r2SCAN meta-GGA gives Y3Rh4Ge13 (space group Pm-3n, #223) a density of 7.48 g cm⁻³, an E_hull (compound itself excluded from the hull) of 75 meV/atom, an E_coh of 4.75 eV per atom and a N(E_F) of 0.27 per eV per atom.